Compound & Symmetry & Case & Functional & Result \\
\hline
Pb$_2$B$_2$O$_5$ & P1, No. 1 & fluorine-on-oxygen substitution, site 1a at 0.9 0.43 0.41 & HSE06 & E(−/+) - E$_{VBM}$ 3.10 eV; E$_{CBM}$ - E(−/+) 0.66 eV \\
Ag2CdGeS4 & Pmn21 & Sb on Ge's site & HSE06 & E(0/+) - E$_{VBM}$ 1.34 eV; E$_{CBM}$ - E(0/+) 0.42 eV; E(−/0) - E$_{VBM}$ 1.45 eV; E$_{CBM}$ - E(−/0) 0.30 eV \\
half-Heusler TaCoSn & F$\bar{4}$3m, No. 216 & gallium-on-tin substitution & r2SCAN with HSE06 band edges & E(−/0) - E$_{VBM}$ 0.02 eV; E$_{CBM}$ - E(−/0) 1.50 eV \\
MgZn$_3$Se$_4$ & I$\bar{4}$2m, No. 121 & vacant selenium site & r2SCAN with HSE06 band edges & E(0/2+) - E$_{VBM}$ 1.57 eV; E$_{CBM}$ - E(0/2+) 1.10 eV; E(−/0) - E$_{VBM}$ 2.55 eV; E$_{CBM}$ - E(−/0) 0.13 eV \\